compound; space group; theory; N 2p orbital occupancy per atom; barycentre of the filled part of the N 2p band referenced to the valence band edge E_v [eV]; H 1s orbital occupancy per atom; barycentre of the filled part of the H 1s band referenced to the valence band edge E_v [eV]; F 2p orbital occupancy per atom; barycentre of the filled part of the F 2p band referenced to the valence band edge E_v [eV]
C2H18F6N8O2Si; P-1, triclinic; r2SCAN+rVV10; 4.0; -4.71; 0.4; -7.16; 5.6; -4.06